HfSiO4 (I41/amd), Si on Hf's site next to a vacancy of Hf, charge -1, spin 1/2, about C1 symmetry, nucleus: Si with 4 O at 1.62 to 1.63 Å, 3.49 Å from the atom with the most spin | hybrid DFT (HSE06) (remark: the isotropic part lacks core polarization) | Fermi-contact hyperfine coupling a for silicon-29 0.87 MHz | A_dip(²⁹Si) (A∥ = A_iso + 2A_dip) -0.36 MHz
4H-SiC (P63mc), interstitial Pt, 4H polytype, charge +1, spin 1/2, about C1 symmetry, nucleus: Si with 4 C at 1.85 to 1.93 Å and 1 Pt at 2.53 Å, 1.87 Å from the atom with the most spin | hybrid DFT (HSE06) (remark: the isotropic part lacks core polarization) | Fermi-contact hyperfine coupling a for silicon-29 15.4 MHz | A_dip(²⁹Si) (A∥ = A_iso + 2A_dip) 0.81 MHz
Si2N2O (Cmc21), Mn on Si's site, charge -1, spin 2, about C1 symmetry, nucleus: Si with 1 O at 1.64 Å and 3 N at 1.67 to 1.74 Å, 3.13 Å from the atom with the most spin | PBEsol on HSE06 geometries (remark: the isotropic part lacks core polarization) | Fermi-contact hyperfine coupling a for silicon-29 -6.25 MHz | A_dip(²⁹Si) (A∥ = A_iso + 2A_dip) -0.54 MHz
Si (silicon), bismuth–vacancy defect pair (Bi_Si–Vac_Si), charge +1, spin 1, about Cs symmetry, nucleus: Si with 4 Si at 2.36 to 2.37 Å, 3.83 Å from the atom with the most spin, mean of 2 alike | hybrid DFT (HSE06) (remark: the ground state is unsure; the isotropic part lacks core polarization) | Fermi-contact hyperfine coupling a for silicon-29 -11.2 MHz | A_dip(²⁹Si) (A∥ = A_iso + 2A_dip) -2.14 MHz